Simulation summary

Calculations on monoclinic SnSbS2Br (P2_1/m) with r2SCAN+rVV10 shifted to the HSE06 gap yield a refractive index at long wavelengths of 2.68, an electronic permittivity of 7.19, a refractive index at 589 nm of 3.01, a birefringence at long wavelengths of 0.121, a birefringence at 589 nm of 0.155 and an onset of direct absorption at 1 per μm of 2.25 eV.